DFT results

PBEsol on HSE06 geometries gives a nearest-neighbor Fe_Ga–N_i pair in wurtzite GaN (charge -1, spin 3/2, about Cs symmetry) a summed spin population Σρ(Fe) of 2.66 electrons, a summed spin population Σρ(Ga) of 0.09 electrons and a summed spin population Σρ(N) of 0.25 electrons.